r²SCAN+rVV10//rev-vdW-DF2 run on reaction MoO2(acac)2* → MoO2(acac)* + acac* on Mo(321) precovered with 1.2 acac per nm², 1.67 nm² cell, acac: acetylacetonate (remark: the same calculation in rev-vdW-DF2 missed its lab check on clean surfaces' barriers; the barrier may be far too high, as the path may not begin at the reactant's lowest pose; DFT didn't follow the whole path) finished: transition-state energy relative to the adsorbed reactant = 1.02 eV, TS energy vs. gas-phase reactant = -5.98 eV
RPBE//rev-vdW-DF2 run on O transfer from adsorbed HCOOH to the surface, leaving adsorbed CHOH, on Ir(211) already bearing 1.6 MeCp ligands per square nanometer, in-plane cell area 1.82 nm² finished: transition-state energy relative to the adsorbed reactant = 0.60 eV, reverse activation barrier from the separately adsorbed products = 1.21 eV
RPBE//rev-vdW-DF2 run on the reaction Ru(dmpd)2* → Ru(CH3C(CH)CHC(CH2)CH3)(dmpd)* + H* on Ru(10-15) precovered with 5.9 O per nm², 1.69 nm² cell, dmpd: 2,4-dimethylpentadienyl (remark: the layer rearranges into a higher form than its reference, and a lower one may exist; the search may have missed a lower arrangement of the layer; the reactant is unbound in this method, so this means little) finished: transition-state energy relative to the adsorbed reactant = 0.56 eV
RPBE//rev-vdW-DF2 run on elementary step Rh(hfac)(CO)2* → Rh(CF3C(O)CC(CF3)O)(CO)2* + H* on NH-precovered Rh(111) (5.7 NH/nm²), 1.57 nm² cell, hfac: hexafluoroacetylacetonate (remark: the barrier may be too high, as the path starts above the reactants' lowest state) finished: transition-state energy relative to the adsorbed reactant = 3.19 eV, TS energy vs. gas-phase reactant = 2.74 eV, TS energy shift, covered minus clean surface, gas-referenced = 1.86 eV
optB88-vdW//rev-vdW-DF2 run on the reaction MoBr4* → MoBr3* + Br* on Si-terminated tetragonal MoSi2(112) precovered with 7.3 H per nm², 1.24 nm² cell (remark: the same calculation in rev-vdW-DF2 missed its lab check on clean surfaces' barriers; the surface itself rearranges; the layer rearranges into a higher form than its reference, and a lower one may exist) finished: transition-state energy relative to the adsorbed reactant = 0.06 eV, TS energy vs. gas-phase reactant = -1.68 eV, TS energy shift, covered minus clean surface, gas-referenced = 1.25 eV